DFT results

With r2SCAN+rVV10, we obtain for free-standing GeO2(100) (α-PbO2-type parent phase, Pbcn, No. 60, thickness of 6 cation layers) (indexed on a 4.3 × 5.3 × 4.8 Å cell, with 1 HF taken up on each face per 25 Å² cell) (remark: not checked against measurements) a surface stress along the 4.77 Å cell edge (tensile positive) of -3.35 N/m, a surface stress f⊥ (perpendicular to the 4.77 Å cell edge, positive for tension) of -0.96 N/m and an absolute value of the shear surface stress τxy with x parallel to the 4.77 Å lattice vector of 0.00 N/m.